DFT results

Calculations on tetragonal ZrCo4Ge6 in I-42m with DFT (r2SCAN) yield a ρλ figure of merit along the worst transport axis of 29.5 ×10⁻¹⁶ Ω m² and a transport spin polarisation of 19 %.
With DFT (r2SCAN), we obtain for tetragonal Ni14GaSn in P4/mmm a plasma frequency ωp of 4.22 eV, a square root of the mean-square Fermi velocity of 2.73 ×10⁵ m/s, a figure of merit ρ0λ of 10.4 ×10⁻¹⁶ Ω m², a smallest principal plasma frequency of 3.79 eV, a ħω_p (max) of 4.42 eV and a ρλ product along the best axis of 9.81 ×10⁻¹⁶ Ω m².
Calculations on rhombohedral YScSe3 in R3 with r2SCAN+rVV10 yield an enthalpy of formation of -2.05 eV/atom.
With hybrid DFT (HSE06), we obtain for monoclinic Li2LaPuSe4 in P2/m a calculated bandgap of 2.04 eV.
Calculations on orthorhombic Mg5Pt2Bi2 in Cmce with DFT (r2SCAN) yield an ε′(633 nm) of -7.1 and an optical dielectric constant (imaginary part, 633 nm) of 26.
Calculations on monoclinic Ca2V(HPO4)2(PO4)·H2O in C2/c with hybrid DFT (HSE06) yield a max. abs. magnetic moment per V atom (within atomic spheres) of 1.55 μB.
With DFT (r2SCAN), we obtain for CoTi3S6 in P6322 a Co–S nearest-neighbor distance of 2.39 Å and a Ti–S nearest-neighbor distance of 2.44 Å.
With DFT (r2SCAN), we obtain for cubic Ba2NiPdZn6 in Fm-3m a reflectivity for light of wavelength 450 nm of 56 %, a reflectivity for light of wavelength 550 nm of 53 %, a reflectivity for light of wavelength 633 nm of 42 % and a reflectivity for light of wavelength 650 nm of 41 %.
Calculations on BiNiRhO6 in P42nm with r2SCAN+U yield an electron effective mass for density of states calculations of 4.4 mₑ, an effective density of states in the conduction band at 300 K of 2.3e+20 cm⁻³, a gap to the next-higher conduction band in the same spin channel of 0.15 eV, a valence-band hole effective mass of 4.9 mₑ, a density of states effective mass of holes of 10 mₑ and an effective density of states for holes at T = 300 K of 8.1e+20 cm⁻³.
Calculations on monoclinic RbCuTeSe3 in P21/m with r2SCAN+rVV10 yield a 5p-projected electron count per Te site in the occupied bands of 3.2, a 4p-projected electron count per Se site in the occupied bands of 4.7 and a DOS-weighted average of E − EF over occupied Se 4p states of -3.30 eV.
Calculations on Li3EuMnN3 in R-3 with r2SCAN shifted to the HSE06 gap yield a RI at 589 nm (polarization ⊥ c) of 1.46 and an index of refraction for c-polarized light (589 nm) of 2.43.
Calculations on monoclinic CaNiP2O7 in P21/c with r2SCAN+U yield a C44 of 54.2 GPa, a C55 of 60.0 GPa, a C66 of 72.2 GPa, a C15 of 13.5 GPa, a C25 of -22.3 GPa and a C35 of 23.1 GPa.
With DFT (r2SCAN), we obtain for cubic HfPdPtGa in F-43m a reflectivity for light of wavelength 450 nm of 40 %, a reflectivity for light of wavelength 550 nm of 38 %, a reflectivity for light of wavelength 633 nm of 47 % and a reflectivity for light of wavelength 650 nm of 52 %.
Calculations on tetragonal CsLaSe4 in P4/nbm with r2SCAN + SOC yield a spin-orbit-induced spin splitting in the valence band of 0.00 meV, a valence-band linear Rashba/Dresselhaus spin-splitting coefficient of 0.00 eV Å, a conduction-band spin splitting of 0.00 meV and a spin-splitting coefficient αCB of 0.00 eV Å.
With DFT (r2SCAN), we obtain for tetragonal Cu4GeP8 in I41/a a mean Bader effective charge QB of Cu of 0.30 e, a mean Bader effective charge QB of Ge of 0.75 e and a mean Bader effective charge QB of P of -0.25 e.
With r2SCAN+rVV10 shifted to the HSE06 gap, we obtain for monoclinic C8H10BaN2O7 in C2/c an E_onset (direct absorption, α = 1/μm) of 5.72 eV, a calculated absorption onset relative to the band gap of 0.31 eV, an E_onset (direct absorption, α = 10/μm) of 5.81 eV, a direct contribution to the absorption coefficient at 589 nm of 0.00 per μm and a theoretical maximum power conversion efficiency of a 0.5 μm thick solar cell from direct absorption of 0.0 %.
With DFT (r2SCAN), we obtain for tetragonal Ti8CoNi3 in P4/mmm a Ti–Co nearest-neighbor distance of 2.59 Å and a Ti–Ni nearest-neighbor distance of 2.60 Å.
With DFT (r2SCAN), we obtain for rhombohedral Sc8Ge3SbTe4 in R-3m a mean Bader atomic volume of scandium of 12.1 Å³, a mean Bader atomic volume of germanium of 32.8 Å³, a mean Bader atomic volume of antimony of 36.8 Å³ and a mean Bader atomic volume of tellurium of 37.8 Å³.
Calculations on tetragonal TaCo3Ga2 in P4/mmm with DFT (r2SCAN) yield a highest spin moment in any atom-centred sphere of 1.30 μB.
Calculations on orthorhombic Sr4Ag3In in Pmm2 with DFT (r2SCAN) yield a free-carrier plasma energy without interband screening of 3.09 eV, a minimum unscreened plasma energy over polarizations of 2.47 eV, a position of the lowest plasmon resonance of 8.81 eV, a plasmonic quality factor −ε1/ε2 at 633 nm of 0.84, an absorptance averaged over the solar spectrum in the opaque limit of 35 % and a light transmittance τv of a 10 nm layer of 47 %.
With r2SCAN+U, we obtain for trigonal Rb3Ag2CrF9 in P-3m1 a partial DOS of Ag 4d states at EF per eV and Ag atom of 0.87, a partial DOS of Cr 3d states at EF per eV and Cr atom of 0.037 and a partial DOS of F 2p states at EF per eV and F atom of 0.11.
Calculations on Ti8NiAu3 in P4/mmm with DFT (r2SCAN) yield a d ln M/d ln V of 9.10 and a bulk modulus (K) of 147 GPa.
With r2SCAN+U, we obtain for monoclinic CuCdGe2O6 in C2/c a 3d-projected electron count per Cu site in the occupied bands of 9.2, an occupied Cu 3d band center relative to the valence band maximum of -3.27 eV, a 4d-projected electron count per Cd site in the occupied bands of 9.9, an occupied Cd 4d band center relative to the valence band maximum of -5.86 eV, a 4s-projected electron count per Ge site in the occupied bands of 0.5 and an occupied Ge 4s band center relative to the valence band maximum of -7.51 eV.
With DFT (r2SCAN), we obtain for orthorhombic FeCoB in Fmmm an ε″ (interband, 0.5 eV) of 53, an ε″ (interband, 0.75 eV) of 50, an ε″ (interband, 1 eV) of 41, an ε″ (interband, 1.25 eV) of 34, an ε″ (interband, 1.5 eV) of 30 and an ε″ (interband, 2 eV) of 20.